| Compound | Space group | System | Theory | Remark | Substitution energy E_sub [eV] |
|---|---|---|---|---|---|
| YRh3P | I4mm | Ag substituting for Rh (12-fold site), 1 in 15 | r2SCAN | - | 1.0 |
| GaPdRh | #107 | Au on the Pd site (Au_Pd), substitution level 1/9 | PBEsol | - | 0.5 |
| GaVHf | #139 | Mn on the vanadium site (Mn_V), substitution level 1/10 | PBEsol | - | 0.0 |
| BiRhMg2O6 | #146 | Co on the Rh site (Co_Rh), substitution level 1/4 | r2SCAN+rVV10 | doubtful: it includes the strain energy of another functional's geometry | -0.4 |
| In5N3P2 | #8 | Sn on the In site (Sn_In) (site 3 of 5), substitution level 1/15 | PET-MAD-S 1.6 (machine-learned potential) | - | 0.3 |
| TaPt | Pmma | Al substituting for Pt, 1 in 16 | r2SCAN | - | 0.8 |
| GaIn5P5As | #156 | Ge on the P site (Ge_P) (site 4 of 5), substitution level 1/20 | r2SCAN | - | 1.6 |
| Cs2As3 | #69 | Pb on the As site (Pb_As) (site 2 of 2), substitution level 1/18 | SevenNet-l3i5 (machine-learned potential) | - | 0.7 |